Computed values

We ran HISS on the (001) surface of ZrSnO4 (C2/c) (5.7 Å film) and found that its electron affinity is 2.95 eV.
We ran TASK on the (110) surface of ZrO2 (C2/m) (9.0 Å film) and found that its electron affinity is 1.77 eV. In the lab, ZrO2 (phase not stated) shows an electron affinity of 2.4 eV.
We ran r²SCAN on a sheet of TiS2I2 (P-1) (2 layers) and found that its electron affinity is 5.02 eV.
We ran r²SCAN on the (001) face of KHfO3 (C2/c, No. 15) (film 8.3 angstroms in thickness) and found that its electron affinity is 1.98 eV.
When the (100) face of HfSnGe2O8 (Cmmm, No. 65) (film 9.7 angstroms in thickness) is calculated with vdW-DF3-opt2, the electron affinity is 7.09 eV.
We ran HSE06 on a (010)-oriented film of Ca2PbSnO6 (thickness: approx. 12 Å, indexing: ordered cell, substitution: Se for outermost O) and found that its electron affinity is 5.34 eV.
We ran WC on the (110) surface of SrLaAuGe (F-43m) (5.3 Å film) and found that its electron affinity is 2.05 eV.
When the (110) surface of Cs2NaScH6 (Fm-3m) (12.5 Å film) is calculated with rSCAN, the electron affinity is 2.13 eV.